According to r²SCAN with HSE06 band edges, $\mathrm{Ti_{i}}$ in baddeleyite (zirconia) (μ$_i$ = μ$_i$(pure element) for every species) (remark: a lower state may be missing; not checked against measurements) has a formation energy with the Fermi level at midgap of -0.95 eV and a most stable charge state with the Fermi level at midgap of 3 e.

At the rev-vdW-DF2//r²SCAN+rVV10 level, the etch step (*NH)SiF3 + HF(g) + H2O(g) → *NH2 + H2O(g) + SiF4(g) (HF breaking the last Si-N back bond, with H2O as the proton's relay) on (101)-oriented α-cristobalite SiO$_2$ with 4.9 single surface silanol groups per square nanometer (in-plane cell area of 1.63 nm²) (remark: r2SCAN+rVV10 missed its lab check on barriers; a lower path may exist) shows an intrinsic activation barrier (referenced to the adsorbed reactants) of 0.80 eV, a transition state energy E$_{TS}$ referenced to the free reactants of -0.47 eV, an energy barrier for the reverse reaction, starting from an intermediate of 0.95 eV and a max(E$_{later}$ − E$_{earlier}$) over all pairs of states on the reaction pathway, desorption included of 0.80 eV.